Computed values

We ran PBEsol ΔSCF on r2SCAN+rVV10 geometries on a Cl atom (in Cl2P; bonded to P) of reacted PCl3 (split into Cl2P (on Ir and O) and Cl (on Ir)) on O-covered Ir(111) (0.25 ML, fcc sites, 2×2) (coverage 0.98 per nm²) (remark: its lab check passed, but had no case like this; other products may be lower) and found that its Cl 2p3/2 XPS peak position on a Fermi-referenced binding-energy scale calibrated with one measured line is 199.05 eV.
We ran RPBE ΔSCF on r2SCAN+rVV10 geometries on a Cl atom (bonded to 3 Ru of the surface) of reacted AlMe2Cl (split into CH3Al (on Ru), CH3 (on Ru) and Cl (on Ru)) on bare Ru(0001) (coverage 0.99 per nm²) (remark: its lab check passed, but had no case like this; other products may be lower) and found that its Cl 2p3/2 XPS peak position on a Fermi-referenced binding-energy scale calibrated with one measured line is 198.96 eV.
We ran PBEsol ΔSCF on r2SCAN+rVV10 geometries on a Cl atom (in Cl2Si; bonded to Si; one of 2 alike) of reacted SiCl2 (turned into Cl2H2NSi (with NH2 from the slab, on Si)) on β-Si3N4(0001) with 6.0 NH2 and 6.0 NH per nm² (coverage 0.67 per nm²) (remark: its lab check passed, but had no case like this; other products may be lower) and found that its Cl 2p3/2 XPS peak position on a binding-energy scale zeroed at the adsorbate-free surface's vacuum level and calibrated with one measured line is 203.43 eV.
We ran PBEsol ΔSCF on r2SCAN+rVV10 geometries on a Cl atom (bonded to Hf, and to 3 Mo of the surface; one of 2 alike) of intact adsorbed HfCp2Cl2 on clean Mo(110) surface (coverage 0.89 per nm²) (remark: its lab check passed, but had no case like this; at best metastable, as a reacted form is lower) and found that its Cl 2p3/2 XPS peak position on a Fermi-referenced binding-energy scale calibrated with one measured line is 199.90 eV.
When a Cl atom (bonded to 3 Cu of the surface) of reacted Si2Cl6 (split into Cl5Si2 (on Cu) and Cl (on Cu)) on clean Cu(111) surface (coverage 1.14 per nm²) is calculated with r2SCAN ΔSCF on r2SCAN+rVV10 geometries (remark: its lab check passed, but had no case like this; other products may be lower), the Cl 2p3/2 XPS peak position on a Fermi-referenced binding-energy scale calibrated with one measured line is 198.29 eV.
When a Cl atom (bonded to Zr; one of 3 alike) of intact adsorbed ZrCl4 on amorphous Al2O3 with a surface fluorine density of 7.2 nm⁻² (coverage 0.90 per nm²) is calculated with r2SCAN ΔSCF on r2SCAN+rVV10 geometries (remark: its lab check passed, but had no case like this; one small patch, and a learned potential made the glass; the surface is metastable, as it has a lower form; a bond of the surface opens), the Cl 2p3/2 XPS peak position on a binding-energy scale zeroed at the adsorbate-free surface's vacuum level and calibrated with one measured line is 204.87 eV.
When a Cl atom (in Cl4Si2; bonded to Si; Cl-Si 2.05 Å) of reacted Si2Cl6 (split into Cl4Si2 (on O and Zr) and 2 × Cl (on Zr)) on clean m-ZrO2(-111) (coverage 0.75 per nm²) is calculated with HSE06 ΔSCF on r2SCAN+rVV10 geometries (remark: its lab check passed, but had no case like this; other products may be lower), the Cl 2p3/2 XPS peak position on a binding-energy scale zeroed at the adsorbate-free surface's vacuum level and calibrated with one measured line is 205.75 eV.
When a Cl atom (bonded to Ta) of intact adsorbed TaCl5 on amorphous HfO2 surface at a coverage of 6.7 OH per nm² (coverage 0.84 per nm²) is calculated with HSE06 ΔSCF on r2SCAN+rVV10 geometries (remark: its lab check passed, but had no case like this; one small patch, and a learned potential made the glass; a bond of the surface opens), the Cl 2p3/2 XPS peak position on a binding-energy scale zeroed at the adsorbate-free surface's vacuum level and calibrated with one measured line is 203.79 eV.
When a Cl atom (bonded to Al) of intact adsorbed AlCl3 on pristine p(2×2)-reconstructed Si(100) with buckled dimers (coverage 0.85 per nm²) is calculated with HSE06 ΔSCF on r2SCAN+rVV10 geometries (remark: its lab check passed, but had no case like this), the Cl 2p3/2 XPS peak position on a binding-energy scale zeroed at the adsorbate-free surface's vacuum level and calibrated with one measured line is 204.48 eV.
We ran PBEsol ΔSCF on r2SCAN+rVV10 geometries on a Cl atom (bonded to S; one of 2 alike) of gaseous thionyl chloride (SOCl2) (isolated molecule) and found that its Cl 2p3/2 core-electron binding energy (CEBE) relative to vacuum after calibration to a single measured line is 206.42 eV and its Cl 2p3/2 core-level shift (CLS) from the line of Cl bound to H in gas-phase HCl is -0.97 eV.
We ran PBEsol ΔSCF on r2SCAN+rVV10 geometries on a Cl atom (in Cl2MoO; bonded to Mo) of the adsorbed product of the step O-MoOCl3* + H → O-MoOCl2* + HCl (earlier: MoOCl4 binds at O-H and loses Cl as HCl) on α-cristobalite SiO2(101) with 4.9 Q³ silanols/nm² (coverage 0.61 per nm²) (remark: its lab check passed, but had no case like this; the product may have lower forms) and found that its Cl 2p3/2 XPS peak position on a binding-energy scale zeroed at the adsorbate-free surface's vacuum level and calibrated with one measured line is 204.41 eV.
When a Cl atom (bonded to B; accepting an H bond from O; one of 3 alike) of intact adsorbed BCl3 on O-terminated TiN(111) (1 ML of O on the sites of the next N layer, with H on one third of the O atoms) (coverage 1.08 per nm²) is calculated with PBEsol ΔSCF on r2SCAN+rVV10 geometries (remark: its lab check passed, but had no case like this; an idealized termination), the Cl 2p3/2 XPS peak position on a Fermi-referenced binding-energy scale calibrated with one measured line is 199.33 eV.
We ran HSE06 ΔSCF on r2SCAN+rVV10 geometries on a Cl atom (in Cl4Ta; bonded to Ta; accepting an H bond from O; one of 2 alike) of reacted TaCl5 (split into Cl4Ta (on In and O) and Cl (on Ga)) on amorphous InGaZnO4 surface at a coverage of 6.9 OH per nm² (coverage 0.86 per nm²) (remark: its lab check passed, but had no case like this; one small patch, and a learned potential made the glass; the surface is metastable, as it has a lower form; other products may be lower) and found that its Cl 2p3/2 XPS peak position on a binding-energy scale zeroed at the adsorbate-free surface's vacuum level and calibrated with one measured line is 203.59 eV.
When a Cl atom (bonded to 3 Co of the surface; one of 2 alike) of the adsorbed product of the step MoO2Cl* → MoO2* + Cl* (earlier: MoO2Cl2 dissociates at its bond to Cl) on clean Co(0001) surface (coverage 1.19 per nm²) is calculated with RPBE ΔSCF on r2SCAN+rVV10 geometries (remark: its lab check passed, but had no case like this; the product may have lower forms), the Cl 2p3/2 XPS peak position on a Fermi-referenced binding-energy scale calibrated with one measured line is 198.68 eV.
When a Cl atom (bonded to Si; one of 3 alike) of gaseous trichloro(propyl)silane (Si(nPr)Cl3) (isolated molecule) is calculated with r2SCAN ΔSCF on r2SCAN+rVV10 geometries, the Cl 2p3/2 core-electron binding energy (CEBE) relative to vacuum after calibration to a single measured line is 206.15 eV, the Cl 2p3/2 core-level shift (CLS) from the line of Cl bound to H in gas-phase HCl is -1.24 eV, the initial-state component of the Cl 2p3/2 binding energy shift with respect to Cl bound to H in gaseous HCl is -0.05 eV and the core-hole screening part of the Cl 2p3/2 CLS relative to Cl bonded to H in an isolated HCl molecule is -1.19 eV.
We ran HSE06 ΔSCF on an added Cl atom (bonded to 1 Si at 2.02 Å; 4.0 Å into the amorphous SiO2 from the interface) at an O dangling bond (backed by one Si) with Cl in place of the O (charge 0; 4.0 Å into the amorphous SiO2 from the interface) in a stack of SiO2 film on the Si(001) substrate (remark: atoms' shifts narrowly missed their lab check; one small model of the interface) and found that its Cl 2p3/2 core-electron binding energy (CEBE) from the Si VBM, anchored to one measured line is 199.55 eV.
We ran PBEsol ΔSCF on r2SCAN+rVV10 geometries on a Cl atom (bonded to Al and 2 Ru of the surface) of reacted WOCl4 (split into Cl3OW (on Al and Ru) and Cl (on Al and Ru)) on pristine RuAl(110) (coverage 1.00 per nm²) (remark: its lab check passed, but had no case like this; other products may be lower) and found that its Cl 2p3/2 XPS peak position on a Fermi-referenced binding-energy scale calibrated with one measured line is 198.76 eV.
When a Cl atom (bonded to Si) of gaseous chlorosilane (SiH3Cl) (isolated molecule) is calculated with RPBE ΔSCF on r2SCAN+rVV10 geometries, the Cl 2p3/2 core-electron binding energy (CEBE) relative to vacuum after calibration to a single measured line is 206.22 eV and the Cl 2p3/2 core-level shift (CLS) from the line of Cl bound to H in gas-phase HCl is -1.17 eV.
We ran r2SCAN ΔSCF on r2SCAN+rVV10 geometries on a Cl atom (bonded to In) of gaseous chlorodimethylindium (InMe2Cl) (isolated molecule) (remark: its lab check passed, but lacked some of these elements) and found that its Cl 2p3/2 core-electron binding energy (CEBE) relative to vacuum after calibration to a single measured line is 204.24 eV, its Cl 2p3/2 core-level shift (CLS) from the line of Cl bound to H in gas-phase HCl is -3.15 eV, its initial-state component of the Cl 2p3/2 binding energy shift with respect to Cl bound to H in gaseous HCl is -1.71 eV and its core-hole screening part of the Cl 2p3/2 CLS relative to Cl bonded to H in an isolated HCl molecule is -1.44 eV.
When a Cl atom (bonded to Al, and to Si of the surface) of intact adsorbed AlMe2Cl on bare CoSi2(111), ending in a Si-Co-Si trilayer (coverage 0.91 per nm²) is calculated with PBEsol ΔSCF on r2SCAN+rVV10 geometries (remark: its lab check passed, but had no case like this; at best metastable, as a reacted form is lower), the Cl 2p3/2 XPS peak position on a Fermi-referenced binding-energy scale calibrated with one measured line is 198.91 eV.
When a Cl atom (bonded to Al and Ni of the surface) of reacted WCl6 (split into Cl4W (on Al and Ni) and 2 × Cl (on Al and Ni)) on pristine NiAl(110) (coverage 1.08 per nm²) is calculated with r2SCAN ΔSCF on r2SCAN+rVV10 geometries (remark: its lab check passed, but had no case like this; other products may be lower), the Cl 2p3/2 XPS peak position on a Fermi-referenced binding-energy scale calibrated with one measured line is 198.61 eV.
When a Cl atom (in Cl4Nb; bonded to Nb, and to Rh of the surface; one of 3 alike) of reacted NbCl5 (split into Cl4Nb (on Rh) and Cl (on Rh)) on clean Rh(111) surface (coverage 1.01 per nm²) is calculated with PBEsol ΔSCF on r2SCAN+rVV10 geometries (remark: its lab check passed, but had no case like this; other products may be lower), the Cl 2p3/2 XPS peak position on a Fermi-referenced binding-energy scale calibrated with one measured line is 198.52 eV.
We ran PBEsol ΔSCF on r2SCAN+rVV10 geometries on a Cl atom (in Cl3OW; bonded to W, and to Ni of the surface; one of 2 alike) of reacted WOCl4 (split into Cl3OW (on Ni and Si) and Cl (on Si)) on clean (010) face of orthorhombic NiSi (Pnma, shortest axis b) (coverage 0.89 per nm²) (remark: its lab check passed, but had no case like this; the thin slab distorts; the surface is metastable, as it has a lower form; other products may be lower) and found that its Cl 2p3/2 XPS peak position on a Fermi-referenced binding-energy scale calibrated with one measured line is 198.51 eV.
We ran r2SCAN ΔSCF on r2SCAN+rVV10 geometries on a Cl atom (bonded to H, and to Ti of the surface) of intact adsorbed HCl on clean C54-TiSi2(001) (coverage 0.64 per nm²) (remark: its lab check passed, but had no case like this; the thin slab distorts; the surface is metastable, as it has a lower form; at best metastable, as a reacted form is lower) and found that its Cl 2p3/2 XPS peak position on a Fermi-referenced binding-energy scale calibrated with one measured line is 201.16 eV.